InGa₃AlN₅ (Imm2, no. 44), neutral vacancy on the Al sublattice, 50-atom cell, from the pure elements by r²SCAN+rVV10 => formation energy 9.46 eV
Sn₆SiO₈ (I4̄m2, no. 119), Te dopant on a Sn site, 1 in 12 by HSE06 => lattice constant c 9.554 Å, mean distance from the doped site to its 2 nearest neighbours 1.984 Å, change in volume per atom -0.990 %